Calculated properties

Ti6Zn3Li2O16 (P21) / DFT-HSE06 / net magnetic moment μ: 0.0 μ_B/atom
Sn3As2Te2S4 (R-3m) / r²SCAN+rVV10 / net magnetic moment μ: 0.0 μ_B/atom
Pb3Sb8 (R-3m) / DFT (LDA) / net magnetic moment μ: 0.0 μ_B/atom
PtMgO3 (R3c) / DFT-r2SCAN / net magnetic moment μ: 0.0 μ_B/atom
AlCdSbS (Pmn21) / r²SCAN+rVV10 / net magnetic moment μ: 0.0 μ_B/atom
Cu2TmGe2 (I4/mmm) / DFT-r2SCAN (remark: 4f moments left out) / net magnetic moment μ: 0.0 μ_B/atom
Ca2Na5 (R-3m) / DFT-PBEsol / net magnetic moment μ: 0.0 μ_B/atom
Hg4ZnS5 (R3m) / DFT-r2SCAN / net magnetic moment μ: 0.0 μ_B/atom
Pd4La2Si3P (P4mm) / DFT-r2SCAN / net magnetic moment μ: 0.0 μ_B/atom
Nb2LiO5 (P-1) / DFT-r2SCAN (remark: the magnetic order is undecided) / net magnetic moment μ: 0.1 μ_B/atom
half-Heusler AlLiSi / DFT-r2SCAN / net magnetic moment μ: 0.0 μ_B/atom
CdAg2SiSe3S (P1) / DFT-r2SCAN / net magnetic moment μ: 0.0 μ_B/atom
Ca3N (P63/mcm) / DFT-PBEsol / net magnetic moment μ: 0.0 μ_B/atom
CaSiO3 (calcium metasilicate) (Imma) / DFT-r2SCAN / net magnetic moment μ: 0.0 μ_B/atom
BaCuSiTe3 (Pc) / DFT-r2SCAN / net magnetic moment μ: 0.0 μ_B/atom
Rh2Sn3S3 (R-3) / DFT-r2SCAN / net magnetic moment μ: 0.0 μ_B/atom
In2Y2S (R-3m) / DFT-r2SCAN / net magnetic moment μ: 0.0 μ_B/atom
Sc3InO6 (Cmc21) / DFT-r2SCAN / net magnetic moment μ: 0.0 μ_B/atom
BaB2S4 (Cc) / DFT-r2SCAN / net magnetic moment μ: 0.0 μ_B/atom
Ga3CuAs2Te2 (P-4m2) / r²SCAN+rVV10 / net magnetic moment μ: 0.0 μ_B/atom
BaY2O4 (barium yttrium oxide) (Pnma) / r²SCANh / net magnetic moment μ: 0.0 μ_B/atom
BiNiIO6 (P-31c) / r²SCAN+U / net magnetic moment μ: 0.0 μ_B/atom
ThGeS (I4/mmm) / r²SCAN+rVV10 / net magnetic moment μ: 0.0 μ_B/atom
Tm3S4 (Cmmm) / r²SCAN+rVV10 (remark: 4f moments left out) / net magnetic moment μ: 0.0 μ_B/atom